Simulation summary

Compound & Space group & Case & Method & Remark & Result \\
\hline
cyclo[C(O)CCHCHCHCHCHCH](ads) + O(ads) → cyclo[C(O)CCCHCHCHCHCH](ads) + OH(ads) on Cu(111) & - & - & RPBE//rev-vdW-DF2 & not checked against measurements & reaction energy relative to isolated adsorbed species, without coadsorbate interactions 0.02 eV \\
gas-phase ion-pair formation e⁻ + SiMe2(OH)2 → SiMe(OH)2⁺ + CH3⁻ + e⁻ & - & - & CCSD(T)//ωB97X-D3(BJ) & not checked against measurements & reaction threshold energy from thermochemistry at 0 K 10.34 eV \\
the gas-phase dissociative ionization e⁻ + BH3(NMe3) → BH2(NMe3) + H⁺ + 2 e⁻ & - & - & B2GP-PLYP-D3(BJ)//ωB97X-D3(BJ) & not checked against measurements & reaction threshold energy from thermochemistry at 0 K 17.84 eV \\
non-crystalline In–Ga–Zn oxide with [In]:[Ga]:[Zn] = 2:1:2 & - & In atom (neighbours O at 2.08, 2.09, 2.12, 2.24 and 2.29 Å; nearest metal Zn at 3.15 Å; 4.44 Å from the defect) at an O vacancy (charge +1; the missing O was bonded to 3 In and 1 Ga; nearest metals Ga at 1.8 Å, In at 2.4 Å, In at 2.4 Å, In at 2.5 Å and Ga at 3.6 Å) & LAK on r²SCAN geometries & a learned potential made the glass; this form is never the stable one in HSE06 & s contribution to the local spin moment in the PAW sphere 0.002 electrons; atomic p spin population (PAW sphere) 0.000 electrons; d-orbital spin population in the atom's PAW sphere 0.000 electrons \\
TaN & P6̄m2 & vacancies created by randomly removing N atoms, concentration 12% on the nitrogen sublattice, 5.9 per 100 sites overall & r²SCAN on PBEsol geometries & - & DOS at EF 0.18 states/(eV atom) \\
the reaction SiH4* → SiH3* + H* on Mo(110) precovered with 10.7 F per nm² & - & 1.12 nm² cell & RPBE//rev-vdW-DF2 & the layer has a lower arrangement that the search missed; the layer rearranges into a higher form than its reference, and a lower one may exist; the top lies below the separated reactants or products & transition-state energy relative to the gas-phase reactant -0.63 eV \\
AlN(0001), with NH2 on three in four of the top Al atoms and NH3 on the rest & - & Cl atom (in Cl3Si; bonded to Si; one of 3 alike) of reacted SiCl4 (split into Cl3H2NSi (with NH2 from the slab, with no bond to the surface) and Cl (on Al)), coverage 1.00 per nm² & HSE06 ΔSCF on r²SCAN+rVV10 geometries & not checked against measurements; the slab has an unscreened polarization field; other products may be lower & Cl 2p3/2 binding energy minus that of Cl bonded to Si in gaseous SiCl₄ -1.98 eV \\
one Au atom on substrate-free monolayer 1H-TaS₂ with an isolated O_S point defect in the top S sublayer & - & - & RPBE on rev-vdW-DF2 geometries & the same calculation in r2SCAN+rVV10 missed its lab check & Eb at the lowest-energy site, relative to the free atom (positive = bound) 1.00 eV; transition-state energy relative to the isolated atom, for passage through the sheet 1.97 eV; relative energy of the deepest site (zero: adatom on pristine sheet) -0.07 eV; energy relative to an adatom on the pristine sheet at the transition state for passing through 2.90 eV \\
the gas-phase dissociative ionization e⁻ + TaFCl → TaF⁺ + Cl + 2 e⁻ & - & - & CCSD(T)//ωB97X-D3(BJ) & not checked against measurements; a ground state's spin is unsure & reaction threshold energy from thermochemistry at 0 K 12.57 eV \\
interstitial O₂ in an amorphous In–Ga–Zn oxide with atomic ratio In:Ga:Zn = 3:1:1 & - & site bordering a void, geometry at charge 0: spin-triplet O₂, both O atoms without metal bonds & HISS & a learned potential made the glass; not checked against measurements, and a related check on crystals missed; one site in one model & effective correlation energy U_eff 0.63 eV \\
C dangling bond (backed by three C, a C on a Si site of the top layer) with added H near the interface of SiO2 on the polar faces of 4H-SiC (model 4) & - & at a depth of 1.1 Å in 4H-SiC, measured from interface 1 between its Si face (0001) and SiO₂ & DFT-r2SCAN & one site in one model; this method missed its lab check & C–H separation at charge state 0 1.093 angstrom; harmonic ν(C-H) at charge state 0 3031 cm^-1; anharmonic C-H stretch LVM frequency, charge state 0 2902 cm^-1; harmonic C-D stretch wavenumber at charge state 0 2226 cm^-1; anharmonic stretch wavenumber of the C-D bond, charge 0 2156 cm^-1 \\
Si(111) surface with each outermost Si atom capped by one H atom & - & C atom (in C9H24HfN3; bonded to 3 H and N; one of 3 alike) of the adsorbed product of the step Si-H* + Hf(NEtMe)4 → Si-Hf(NEtMe)3* + HNEtMe, at a coverage of 0.87/nm² & HSE06 ΔSCF on r²SCAN+rVV10 geometries & its lab check passed, but had no case like this; the product may have lower forms & EB(C 1s) (adsorbate-free surface E_vac = 0, calibrated to one experimental line) 290.64 eV \\
reaction Ti(N(CH3)2)2* → Ti(N(CH3)2)* + N(CH3)2* on Si/Ti-terminated C54-TiSi2(131) (axes a < b < c) & - & - & rev-vdW-DF2 & this method missed its lab check & ETS − EIS, with the adsorbed reactant as initial state 1.71 eV \\
amorphous HfO₂ (6.7 F nm⁻²) & - & reaction Hf(OCH3)* + F* + CH3OH(g) → Hf(OCH3)2* + HF(g) at a top Hf atom (originally bonded to 5 F and 1 O), 1.19 nm² supercell & ωB97M-V//r²SCAN+rVV10 & not checked against measurements; one patch of a glass that a learned potential made; the surface is metastable, as it has a lower form & ΔE_uptake of the ligand 0.01 eV \\
amorphous InGaZnO4 of low density (5.53 g/cm³) & - & 13 O atoms (those within 4 Å of the defect) at an O vacancy (charge +2; the missing O was bonded to 1 Ga and 3 Zn; nearest metals Ga at 2.3 Å, Zn at 2.6 Å, Zn at 3.1 Å, Zn at 3.5 Å and Ga at 3.6 Å) & DFT-r2SCAN & not checked against measurements; a learned potential made the glass; without the cell's charged background, about 0.2 eV higher per unit of positive charge & mean O 1s ΔBE (initial state, same atoms, defective minus defect-free) 0.03 eV \\
(001)-oriented SrRuO₃/P4mm-PbTiO₃/SrRuO₃ heterostructure with RuO₂-terminated electrodes under short-circuit boundary conditions & - & 9 cation planes thick, ending in PbO, cubic perovskite SrRuO3 strained to fit the film, abrupt single-domain model, at the interface that the polarization points toward & r²SCAN+rVV10 & not checked against measurements & O(film)–Ru(electrode) contacts per unit interface area 6.6 per nm²; length of the shortest contact between oxygen in the film and ruthenium in the electrode 2.05 angstrom; interatomic distance averaged over O(film)···Ru(electrode) contacts 2.05 angstrom; Pb(film)–Ru(electrode) contacts per unit interface area 26.6 per nm²; length of the shortest contact between lead in the film and ruthenium in the electrode 3.35 angstrom; interatomic distance averaged over Pb(film)···Ru(electrode) contacts 3.35 angstrom \\
RuSi & Pm3̄m & disorder due to antisite defects, degree of long-range order η = 0.51, 1 for perfect order, 0 for a random alloy & DFT-PBEsol & the lattice partly rebuilt itself on relaxing; a cell changed shape, which a film might not allow & density 8.07 g/cc; (V − V_perfect)/V_perfect at equal number of lattice sites (uncertainty ≥ 0.5 pp) 7.4 % \\
gaseous Ta(NtBu)F2 & - & name: (tert-butylimido)difluorotantalum & ωB97M-V without VV10//ωB97X-D3(BJ) & not checked against measurements & mean electronic polarisability at zero frequency 15.2 Å^3 \\
polar o-HfO₂ with 3.12% of the cations replaced by Ca and 1.56% of the O sites left vacant as compensation & - & one Hf₃₁CaO₆₃ quasi-random supercell as a single-domain (001) film, equibiaxial strain of +2%, Voigt axes set with 1 on the long axis and 3 on the polarization vector counted from the fluorite structure & DFT (LDA) & not checked against measurements & elastic constant C44 87 GPa; elastic constant C55 79 GPa; elastic constant C66 112 GPa \\
aqueous conversion of [Ta(NH2O)(OH)4(H2O)] (distorted pentagonal bipyramidal, singlet, ligand bound by 1 O on N and 1 amine N) to [Ta(NH2OH)(OH)5] (octahedral, singlet, ligand bound by 1 O on N, protonated at amine N) & - & balanced by liquid water; ligand, in any protonation state: hydroxylamine & ωB97M-V/SMD//B3LYP-D4 with no outer waters & not checked against measurements & standard ΔG at 25 °C 12.3 kJ/mol \\
amorphous InZnO_x (In/Zn = 1/1) & - & O atom (bonded to 1 In and 3 Zn; 2.36 Å from the defect) at interstitial H (charge +1; as a hydroxyl; nearest metals Zn at 2.3 Å, Zn at 2.5 Å, In at 2.6 Å, Zn at 2.9 Å and In at 2.9 Å) & DFT-r2SCAN & such values missed their lab check; a learned potential made the glass & nuclear quadrupole coupling constant C_Q of ¹⁷O -1.17 MHz; asymmetry ηQ of the quadrupole coupling tensor 0.42 \\
IrAl & Pm-3m & randomly placed Ir atoms on Al sites, 2.8 per 100 lattice sites, or 6% of the Al sites, atoms at rest, averaged over directions & LDA + Kubo-Greenwood on PBEsol geometries & not checked against measurements; spin-orbit coupling, which is left out, would probably raise it; a cell changed shape, which a film might not allow & residual resistivity ρ0 122 μΩ-cm; concentration-normalised residual resistivity of the defects 43 μΩ cm per % of sites \\
gas-phase ion-pair formation e⁻ + Si(vinyl)F3 → SiF3⁻ + C2H3⁺ + e⁻ & - & - & B2GP-PLYP-D3(BJ)//ωB97X-D3(BJ) & not checked against measurements & reaction threshold energy from thermochemistry at 0 K 10.85 eV \\
Mo(110)/monoclinic HfO₂(010)/Mo(110) with an excess of 5.6 O atoms nm⁻² & - & O atom (bonded to 4 Hf at 2.12 to 2.40 Å; 2.2 Å from the defect's centre; 4.0 Å into the monoclinic HfO2(010) from the electrode's outer plane) at an O vacancy (1.9 Å into the monoclinic HfO2(010) from the electrode's outer plane) in a stack & r²SCAN ΔSCF & atoms' shifts narrowly missed their lab check; one small model of the interface; the oxide's binding energies are probably too high & binding energy of the oxygen 1s core level from the Fermi energy, calibrated using one experimental line 531.32 eV \\
TiN & Fm3̄m & one S atom captured by the N monovacancy, sulfur with 6 Ti in its first coordination shell & RPBE on rescaled r²SCAN geometries & not checked against measurements; the small cell strains the interstitial, raising its energy & binding energy of interstitial sulfur to the vacancy excluding ZPE (positive for attraction) 6.30 eV; vacancy trap binding energy for the sulfur interstitial (attraction positive, r2SCAN ZPVE included) 6.30 eV \\
the reaction Ir(MeCp)* + O* → Ir* + cyclo[C(CH3)(O)CHCHCHCH]* on Ir(111) & - & - & RPBE//rev-vdW-DF2 & this method puts whole depositions too far uphill & reaction energy relative to isolated adsorbed species, without coadsorbate interactions 1.72 eV \\
β-Si₃N₄ & P6₃/m & point defect Zn_Si, direction-averaged, q = -2, n_def = 1e20 cm⁻³, carrier-phonon scattering not included & r²SCAN + T-matrix and Boltzmann transport & this method missed its lab check on dopants that give free carriers; the defect's scattering is probably a little low; may not be converged in the phonon mesh; this method makes the pure crystal's conductivity far too high; a defect's relative effect may be much too large & lattice thermal conductivity reduction at 300 K 62 % \\
gaseous Mo(O)MeCl & - & name: chloro(methyl)oxomolybdenum & ωB97X-D3(BJ) & - & q_Hirshfeld(Mo) 0.74 e; q_Hirshfeld(O) -0.33 e; Hirshfeld (stockholder) charge of the coordinated methyl group -0.16 e; q_Hirshfeld(Cl) -0.25 e; Mo Hirshfeld spin population 1.90; O Hirshfeld spin population -0.05 \\
bare Ru(0001) & - & reaction [CH3S]* + Ru(EtCp)2 → EtCp* + [CH3S]Ru(EtCp) (Ru(EtCp)2 = bis(ethylcyclopentadienyl)ruthenium) at a full inhibitor layer of methanethiol (bound by MeSH → CH3S* + ½ H2; 6.3 per nm²), less one molecule per cell,, 1.57 nm² cell & optB88-vdW//r²SCAN+rVV10 & not checked against measurements & ΔEr for non-interacting reactants going to non-interacting products 3.51 eV \\
low quartz (SiO₂) & - & (Mg_Si–N_O) defect complex, charge -1, C1 symmetry, atom: the defect's N, with 1 Si and 1 Mg as neighbours & DFT-r2SCAN & - & on-site force constant along the stiffest axis (all other atoms fixed) 27.7 eV/Å²; middle eigenvalue of the on-site force-constant matrix with all other atoms held fixed 4.18 eV/Å²; minimum principal value of the onsite force-constant tensor Φii (all other atoms clamped) 3.23 eV/Å² \\
bare (111) surface of cubic bixbyite In₂O₃ & - & C atom (in C5H7O2; bonded to 3 H and C; one of 2 alike) of reacted acetylacetone (enol) (split into C5H7O2 (on In) and H (on O)), at a coverage of 0.56/nm² & PBEsol ΔSCF on r²SCAN+rVV10 geometries & other products may be lower & EB(C 1s) (adsorbate-free surface E_vac = 0, calibrated to one experimental line) 290.18 eV \\
Si–O bond cleavage in Si(OH)₃-OSiH₃ (SiO₂ cluster model) by HF with HCl in aqueous solution & - & 3 more waters included explicitly, 1 mol dm⁻³ etchant with its components already associated, proceeds associatively & ωB97M-V/SMD//B3LYP-D4 & this method missed its lab check & ΔE_elec of the reactant complex vs. separated reactants -52.1 kJ/mol; TS1 electronic energy relative to infinitely separated reactants (Si-F bond forming, H transferring) -19.5 kJ/mol; electronic energy ΔE of the first intermediate (an adduct) with the separated reactants as zero -38.7 kJ/mol; electronic energy of TS2 (H transfer) relative to the separated reactants -41.8 kJ/mol; electronic energy of the second reaction intermediate (adduct) measured from the reactants at infinite separation -49.2 kJ/mol; ΔE(TS3, Si–O cleavage) relative to isolated reactants -46.0 kJ/mol \\